With DFT (PBEsol), we obtain for the band of the symmetric C-H stretch of CH3 bonded to Si (3 modes per cell) at the reacting site before the step O-SiMe3* + [AlMe2(OiPr)]2 → O-Al2Me3(OiPr)2* + SiMe4 (earlier: SiMe3(NMe2) binds at O-H and loses NMe2 as HNMe2) on alpha-cristobalite SiO2 (101) surface carrying 4.9 × 10¹⁴ single silanols/cm² (supercell cross-section 1.6 nm²) a mean length of the bonds involved in the stretch of 1.104 Å. Calculations on the band of the antisymmetric Hf-O stretch of O bonded to three Hf (the 3rd highest in wavenumber of 3 such; one mode per cell) at the reacting site before the step O-H* + (O)2HfCl2* → (O)3HfCl* + HCl (earlier: HfCl4 binds at O-H and loses Cl as HCl, then the grafted group loses Cl as HCl to another O-H; one surface proton had also moved) on hydroxylated m-HfO2(001) with 7.6 bridging OH/nm² (supercell cross-section 1.1 nm²) with rev-vdW-DF2 yield a mean length of the bonds involved in the stretch of 2.006 Å. With rev-vdW-DF2, we obtain for the band of the Ge-H stretch of GeH3 bonded to Ge (one mode per cell) at the reacting site after the step Ge2H6(g) → GeH3* + GeH3* (at two bonded surface atoms (bare Si and bare Ge)) on otherwise H-covered Si(110) (1.3 nm² cell) (remark: the product may have lower forms) a mean length of the bonds involved in the stretch of 1.536 Å. With DFT (PBEsol), we obtain for the band of the symmetric C-H stretch of CH2 bonded to C and Ir (one mode per cell) at the reacting site after the step Pt(MeCp)Me3 → C9H15Pt* + H* (Pt(MeCp)Me3 dissociates at a C-H bond of the ring's methyl) on Ir(111) with no preadsorbed species (supercell cross-section 1.0 nm²) (remark: the product may have lower forms) a mean length of the bonds involved in the stretch of 1.100 Å. Calculations on the band of the antisymmetric C-H stretch of CH3 bonded to N (the 2nd highest in wavenumber of 3 such; one mode per cell) at the reacting site after the step SiMe3(NMe2) → SiMe3* + NMe2* on clean β-Si3N4(0001) surface (supercell cross-section 1.5 nm²) with DFT (PBEsol) (remark: the product may have lower forms) yield a mean length of the bonds involved in the stretch of 1.106 Å. Calculations on the band of the B-F stretch of F bonded to B and Mo (one mode per cell) at the reacting site before the step F* + BF2* → BF3 (earlier: BF3 dissociates at its bond to F) on Mo(110) with no preadsorbed species (supercell cross-section 1.1 nm²) with rev-vdW-DF2 yield a mean length of the bonds involved in the stretch of 1.399 Å. Calculations on the band of the W-O stretch of OH bonded to Ga and W (mixed with the bend of OH bonded to Ga and In; one mode per cell) at the reacting site before the step O-H* + O-WF5* → (O)2WF4* + HF (earlier: WF6 binds at O-H and loses F as HF) on a-InGaZnO4 (6.9 OH/nm²) (supercell cross-section 1.2 nm²) with rev-vdW-DF2 (remark: one small patch, and a learned potential made the glass) yield a mean length of the bonds involved in the stretch of 2.069 Å. With DFT (PBEsol), we obtain for the band of the W-O stretch of O bonded to Hf and three W (the 2nd highest in wavenumber of 3 such; one mode per cell) at the reacting site after the step HfCl4 → HfCl3* + Cl* on W(110), with half a layer of O in threefold hollows (2×1) (1.1 nm² cell) (remark: the product may have lower forms) a mean length of the bonds involved in the stretch of 2.081 Å. With DFT (PBEsol), we obtain for the band of the antisymmetric C-H stretch of CH3 bonded to three Ru (2 modes per cell) at the reacting site before the step Me* → CH2* + H* (earlier: Me is adsorbed alone) on Ru(0001) with no preadsorbed species (supercell cross-section 1.0 nm²) a mean length of the bonds involved in the stretch of 1.134 Å. Calculations on the band of the antisymmetric C-H stretch of CH3 bonded to N (the lower in wavenumber of 2 such; 2 modes per cell) at the reacting site after the step SiMe2(NMe2)2 → SiMe2(NMe2)* + NMe2* on pristine α-Al2O3(0001) (supercell cross-section 1.4 nm²) with r²SCAN+rVV10 (remark: other bonds also changed, which the equation doesn't show; the product may have lower forms) yield a mean length of the bonds involved in the stretch of 1.095 Å and a Cartesian spring constant between the bonded atoms along the internuclear axis of 29.5 eV/Å².